Within r²SCAN with HSE06 band edges + a polaron self-interaction correction, a Li<sub>Si</sub> center in zircon (ZrSiO<sub>4</sub>) (in the growth that favours it most, with chemical potentials relative to the elements of -3 eV for Li and -7.11 eV for Si) (remark: not checked against measurements) is found to have a formation energy at the VBM for charge state -2 of 9.53 eV.
Within HSE06, a Ru<sub>i</sub> center in alpha-quartz GeO<sub>2</sub> [P3<sub>1</sub>21, #152] (with the pure elements as reservoirs) (remark: a lower state may be missing; a hybrid suits this metal reservoir poorly; not checked against measurements) is found to have a formation energy at the VBM for charge state +1 of 0.74 eV.
Within r²SCAN+rVV10 with HSE06 band edges, a Cu<sub>Ge</sub> center in cristobalite-like GeSe<sub>2</sub> [I-42d, #122] (in the growth that favours it most, with chemical potentials relative to the elements of -0.5 eV for Cu and -0.9 eV for Ge) (remark: not checked against measurements) is found to have a formation energy at the VBM for charge state +3 of 1.64 eV, a formation energy at the VBM for charge state +2 of 1.31 eV, a formation energy at the VBM for charge state +1 of 1.56 eV, a formation energy at the VBM for charge state 0 of 1.81 eV, a formation energy at the VBM for charge state -1 of 2.59 eV and a formation energy at the VBM for charge state -2 of 3.88 eV.
An Y<sub>Zn</sub> center in zinc-blende ZnS [F-43m, #216] (in the growth that favours it most, with chemical potentials relative to the elements of -3.08 eV for Y and 0 eV for Zn) was studied in r²SCAN with HSE06 band edges (remark: not checked against measurements), where its formation energy at the VBM for charge state +1 equals -0.46 eV, its formation energy at the VBM for charge state -1 equals 6.33 eV and its formation energy with the Fermi level at midgap equals 1.23 eV.
Within HSE06, N on O's site in WO3 [P21/c] (on the 4e site with 2 W neighbours at a mean 1.97 Å, with the pure elements as reservoirs) (remark: an unsure finite-size correction; not checked against measurements) is found to have a formation energy at the VBM for charge state +7 of -5.53 eV.
Within HSE06, a Ru<sub>Sc</sub> center in cubic Sc<sub>2</sub>O<sub>3</sub> [Ia-3, #206] (on the 8a site with 6 O neighbours at a mean 2.12 Å, with the pure elements as reservoirs) (remark: a hybrid suits this metal reservoir poorly; not checked against measurements) is found to have a formation energy at the VBM for charge state -3 of 22.05 eV.
An Ag<sub>i</sub> center in cubic TiSrO<sub>3</sub> [Pm-3m, #221] (in the growth that favours it most, with chemical potentials relative to the elements of 0 eV for Ag) was studied in r²SCAN with HSE06 band edges (remark: a lower state may be missing; not checked against measurements), where its formation energy at the VBM for charge state +3 equals 0.13 eV, its formation energy at the VBM for charge state +2 equals 1.48 eV, its formation energy at the VBM for charge state +1 equals 3.17 eV and its formation energy with the Fermi level at midgap equals 4.81 eV.
A Sr<sub>Y</sub> center in YAG (Al<sub>5</sub>Y<sub>3</sub>O<sub>12</sub>) (in the growth that favours it most, with chemical potentials relative to the elements of -5.14 eV for Sr and -8.05 eV for Y) was studied in r²SCAN with HSE06 band edges (remark: not checked against measurements), where its formation energy at the VBM for charge state -1 equals 3.39 eV and its formation energy with the Fermi level at midgap equals 0.26 eV.
A Nb<sub>Al</sub> center in Al<sub>2</sub>SbAs [P-4m2, #115] (an ordered alloy, in the growth that favours it most, with chemical potentials relative to the elements of -0.81 eV for Nb and -0.37 eV for Al) was studied in r²SCAN+rVV10 with HSE06 band edges (remark: not checked against measurements), where its formation energy at the VBM for charge state +2 equals 2.07 eV, its formation energy at the VBM for charge state +1 equals 2.07 eV, its formation energy at the VBM for charge state 0 equals 2.50 eV, its formation energy at the VBM for charge state -1 equals 4.12 eV and its formation energy with the Fermi level at midgap equals 2.50 eV.
Within r²SCAN+rVV10 with HSE06 band edges, Gd on Al's site in GaAlSb2 [P-4m2] (an ordered alloy, in the growth that favours it most, with chemical potentials relative to the elements of -2.44 eV for Gd and -0.1 eV for Al) (remark: not converged with the cell's size; the guest's 4f shell is frozen; not checked against measurements) is found to have a formation energy at the VBM for charge state -1 of 3.79 eV.
A Cr<sub>i</sub> center in TiZrPb<sub>2</sub>O<sub>6</sub> [R3m, #160] (in the growth that favours it most, with chemical potentials relative to the elements of -2.4 eV for Cr) was studied in r²SCAN with HSE06 band edges (remark: a lower state may be missing; not checked against measurements), where its formation energy at the VBM for charge state +1 equals 1.35 eV and its formation energy at the VBM for charge state 0 equals 5.22 eV.
A Zr<sub>In</sub> center in AlInP<sub>2</sub> [P-4m2, #115] (in the growth that favours it most, with chemical potentials relative to the elements of -2.99 eV for Zr and -0.62 eV for In) was studied in r²SCAN with HSE06 band edges (remark: not checked against measurements), where its formation energy at the VBM for charge state +1 equals 1.01 eV, its formation energy at the VBM for charge state -1 equals 4.78 eV and its formation energy with the Fermi level at midgap equals 2.14 eV.
Within r²SCAN with HSE06 band edges, a C<sub>Al</sub> center in Al<sub>3</sub>InP<sub>4</sub> [P-43m, #215] (an ordered alloy, in the growth that favours it most, with chemical potentials relative to the elements of 0 eV for C and -1.49 eV for Al) (remark: not checked against measurements) is found to have a formation energy at the VBM for charge state +1 of 2.65 eV, a formation energy at the VBM for charge state 0 of 4.12 eV, a formation energy at the VBM for charge state -1 of 5.95 eV, a formation energy at the VBM for charge state -2 of 8.75 eV and a formation energy with the Fermi level at midgap of 3.85 eV.
A Ti<sub>i</sub> center in Al<sub>3</sub>InAs<sub>4</sub> [P-43m, #215] (an ordered alloy, in the growth that favours it most, with chemical potentials relative to the elements of -1.36 eV for Ti) was studied in r²SCAN with HSE06 band edges (remark: a lower state may be missing; not checked against measurements), where its formation energy at the VBM for charge state +2 equals 0.98 eV, its formation energy at the VBM for charge state +1 equals 1.66 eV and its formation energy with the Fermi level at midgap equals 2.74 eV.
An Al<sub>i</sub> center in stibnite Sb<sub>2</sub>S<sub>3</sub> [Pnma, #62] (with chemical potentials relative to the elements of 0 eV for Al) was studied in r²SCAN+rVV10 with HSE06 band edges (remark: a lower state may be missing; not checked against measurements), where its formation energy at the VBM for charge state +3 equals -4.15 eV, its formation energy at the VBM for charge state +2 equals -2.89 eV, its formation energy at the VBM for charge state +1 equals -2.09 eV and its formation energy with the Fermi level at midgap equals -1.41 eV.
An Er<sub>Zn</sub> center in Zn<sub>7</sub>MgSe<sub>8</sub> [F-43m, #216] (an ordered alloy, on the 4b site with 4 Se neighbours at a mean 2.47 Å, in the growth that favours it most, with chemical potentials relative to the elements of -2.82 eV for Er and 0 eV for Zn) was studied in r²SCAN with HSE06 band edges (remark: the guest's 4f shell is frozen; not checked against measurements), where its formation energy at the VBM for charge state +1 equals -0.41 eV, its formation energy at the VBM for charge state -1 equals 5.18 eV and its formation energy with the Fermi level at midgap equals 0.84 eV.
Within HSE06, an Ir<sub>Be</sub> center in wurtzite BeO (with the pure elements as reservoirs) (remark: a hybrid suits this metal reservoir poorly; not checked against measurements) is found to have a formation energy at the VBM for charge state -1 of 16.42 eV, a formation energy at the VBM for charge state -2 of 22.95 eV and a formation energy at the VBM for charge state -3 of 30.34 eV.
Within HSE06, a Pd<sub>Ti</sub> center in rhombohedral TiBaO<sub>3</sub> (with the pure elements as reservoirs) (remark: a lower state may be missing; a hybrid suits this metal reservoir poorly; not checked against measurements) is found to have a formation energy at the VBM for charge state -3 of 16.48 eV.
A Re<sub>Ce</sub> center in ceria (CeO<sub>2</sub>) (in the growth that favours it most, with chemical potentials relative to the elements of 0 eV for Re and -6.24 eV for Ce) was studied in r²SCAN with HSE06 band edges (remark: not checked against measurements), where its formation energy at the VBM for charge state +3 equals -5.75 eV, its formation energy at the VBM for charge state +2 equals -3.63 eV, its formation energy at the VBM for charge state +1 equals -1.23 eV and its formation energy with the Fermi level at midgap equals -0.31 eV.
Within r²SCAN with HSE06 band edges, interstitial Au in HfZrO4 [Cmmm] (in the growth that favours it most, with chemical potentials relative to the elements of 0 eV for Au) (remark: a lower state may be missing; an unsure finite-size correction; not checked against measurements) is found to have a formation energy at the VBM for charge state +5 of -3.09 eV and a formation energy at the VBM for charge state +4 of -2.30 eV.
Within HSE06, Ca on Al's site in GaAl3P4 [P-43m] (an ordered alloy, with the pure elements as reservoirs) (remark: not converged with the cell's size; not checked against measurements) is found to have a formation energy at the VBM for charge state 0 of 2.02 eV.
A Pt<sub>Ta</sub> center in B-Ta<sub>2</sub>O<sub>5</sub> (in the growth that favours it most, with chemical potentials relative to the elements of 0 eV for Pt and -8.07 eV for Ta) was studied in r²SCAN with HSE06 band edges (remark: an unsure finite-size correction; not checked against measurements), where its formation energy at the VBM for charge state -5 equals 19.82 eV.
A Mg<sub>Al</sub> center in luzonite AlGa<sub>3</sub>As<sub>4</sub> (an ordered alloy, in the growth that favours it most, with chemical potentials relative to the elements of -1.28 eV for Mg and -1.19 eV for Al) was studied in r²SCAN with HSE06 band edges + a hydrogenic model with r²SCAN's band mass (remark: not checked against measurements), where its formation energy at the VBM for charge state 0 equals 1.18 eV.
A F<sub>i</sub> center in ZnMgSe<sub>2</sub> [P-4m2, #115] (an ordered alloy, in the growth that favours it most, with chemical potentials relative to the elements of -4.38 eV for F) was studied in r²SCAN+rVV10 with HSE06 band edges (remark: a lower state may be missing; not checked against measurements), where its formation energy at the VBM for charge state +1 equals 1.30 eV, its formation energy at the VBM for charge state -1 equals 2.66 eV and its formation energy with the Fermi level at midgap equals 1.19 eV.